crystal & space group & theory & result \\
\hline
CsCeTe2 & #166 & r2SCAN+rVV10 & electron effective mass in the ab plane 13 mₑ \\
La2SeF4 & #166 & r2SCAN & electron effective mass in the ab plane 3.9 mₑ; electron effective mass along the c axis 13 mₑ \\
K3Nd3P4S16 & #15 & r2SCAN+rVV10 & conduction-band effective mass along the [101] axis 2.4 mₑ; conduction-band effective mass at 6° from [10−1] 5.2 mₑ; me* along b 7.0 mₑ \\
hexagonal Ga2S3 & #169 & r2SCAN & electron effective mass in the ab plane 0.36 mₑ; electron effective mass along the c axis 0.23 mₑ \\
CsYMnTe3 & #63 & r2SCAN+rVV10 & electron effective mass along the c axis 1.1 mₑ; electron effective mass along [100] 1.4 mₑ; me* along b 14 mₑ \\
TiHSeBr & #160 & r2SCAN+rVV10 & electron effective mass in the ab plane 2.0 mₑ; electron effective mass along the c axis 0.92 mₑ \\
MnSbO4 & Cmmm & r2SCAN+U+rVV10 & electron effective mass along the c axis 2.9 mₑ; electron effective mass along [100] 24 mₑ; me* along b 24 mₑ \\
Mg2NbN3 & #15 & r2SCAN & conduction-band effective mass at 11° from [10−1] 0.39 mₑ; conduction-band effective mass at 20° from [101] 0.99 mₑ; me* along b 1.2 mₑ \\
LiSc2NbN4 & #42 & r2SCAN & electron effective mass along [100] 0.40 mₑ; electron effective mass along the c axis 0.42 mₑ; me* along b 6.4 mₑ \\
C7H12NO5P & #2 & r2SCAN+rVV10 & electron effective mass at 5° from the b axis 2.1 mₑ; electron effective mass at 3° from the a axis 4.0 mₑ \\
AgNi(CO3)2 & #15 & r2SCAN+U & conduction-band effective mass at 10° from [101] 4.7 mₑ; conduction-band effective mass at 6° from [10−1] 7.9 mₑ \\
NaClO2·3H2O & #2 & r2SCAN+rVV10 & electron effective mass at 5° from the a axis 0.90 mₑ; electron effective mass at 15° from the b axis 6.6 mₑ \\
CsHgPuTe3 & #11 & r2SCAN+rVV10 & me* along b 1.1 mₑ; conduction-band effective mass along the [101] axis 3.4 mₑ \\
YAgCr2O8 & I-4m2 & r2SCAN & electron effective mass in the ab plane 1.6 mₑ; electron effective mass along the c axis 1.8 mₑ \\
Ag2FeNpO6 & #12 & r2SCAN+U & electron effective mass perpendicular to the bc plane 13 mₑ; me* along b 17 mₑ; electron effective mass along the c axis 19 mₑ \\
K4MgCl6 & R-3c & r2SCAN+rVV10 & electron effective mass in the ab plane 0.46 mₑ; electron effective mass along the c axis 0.43 mₑ \\
NaBaGaS3 & Pnma & r2SCAN & me* along b 0.50 mₑ; electron effective mass along the c axis 0.75 mₑ; electron effective mass along [100] 0.87 mₑ \\
CsAuF6 & #148 & r2SCAN & electron effective mass in the ab plane 8.2 mₑ; electron effective mass along the c axis 17 mₑ \\
C10H7N5O2 & #9 & r2SCAN+rVV10 & effective mass of electrons at an angle of 3° to the normal of the ab plane 3.0 mₑ; me* along b 26 mₑ; electron effective mass at 3° from the a axis 26 mₑ \\
RbLi2(IO3)3 & #14 & r2SCAN & me* along b 3.8 mₑ; conduction-band effective mass at 19° from [10−1] 4.8 mₑ; conduction-band effective mass along the [101] axis 10 mₑ \\
Cs2USe3 & #12 & r2SCAN+rVV10 & electron effective mass perpendicular to that direction 7.0 mₑ \\
Cs2Mg3S4 & #72 & r2SCAN+rVV10 & electron effective mass along the c axis 0.46 mₑ; me* along b 0.50 mₑ; electron effective mass along [100] 0.54 mₑ \\
Cs2HgSiTe4 & I-42m & r2SCAN+rVV10 & electron effective mass in the ab plane 0.39 mₑ; electron effective mass along the c axis 0.43 mₑ \\
FeBPO4(OH)2 & #154 & r2SCAN+U & electron effective mass in the ab plane 37 mₑ; electron effective mass along the c axis 21 mₑ \\